* B3P2Sb (Imm2, No. 44), Ga at the B position (next to 3 P and 1 Sb), substitution level 1/27: LDA (remark: doubtful: it includes the strain energy of another functional's geometry) energy of substitution 1.13 eV
* magnesium metavanadate (C2/m, No. 12), Se at the O position (5-fold site), substitution level 1/36: GGA-PBEsol energy of substitution 3.96 eV
* BaSi2-type strontium digermanide, Ca at the Sr position (9-fold site), substitution level 1/8: r²SCAN energy of substitution 0.20 eV
* L12 Ni3Ge, In at the Ge position, substitution level 1/8: optB86b-vdW (remark: doubtful: it includes the strain energy of another functional's geometry) energy of substitution 1.06 eV
* Ga8P7As (Fmm2, No. 42), In at the Ga position (site 4 of 4), substitution level 1/24: PET-MAD-S 1.6 (machine-learned potential) energy of substitution 0.42 eV
* Ga3PAsSb (Pmn21, No. 31), Pb at the Ga position (next to 1 As, 2 P and 1 Sb), substitution level 1/12: PBEsol+D3(BJ) (remark: doubtful: it includes the strain energy of another functional's geometry) energy of substitution 1.67 eV
* benitoite-type BaSi4O9, Zn at the Si position (6-fold site), substitution level 1/8: r²SCAN energy of substitution 8.58 eV
* YAu8Al2 (C2/m, No. 12), Zr at the Y position, substitution level 1/4: PET-MAD-S 1.6 (machine-learned potential) energy of substitution 1.33 eV